1. the gas-phase abstraction Zn(C2H5)2 + Cl → Zn(CH3CH)(C2H5) + HCl: ωB97X-D3(BJ) q_Hirshfeld(Zn) in product 1 0.45 e, new Cl–H bond length in the second product 1.28 angstrom, Mayer bond order of the second product's new chlorine–hydrogen bond 0.99, q(Cl) (Hirshfeld, second product) -0.13 e
2. the gas-phase abstraction Zn(C2H5)2 + O → Zn(C2H4)(C2H5) + OH: ωB97X-D3(BJ) q_Hirshfeld(Zn) in product 1 0.46 e, new O–H bond length in the second product 0.98 angstrom, Mayer bond order of the second product's new oxygen–hydrogen bond 0.99, q(O) (Hirshfeld, second product) -0.17 e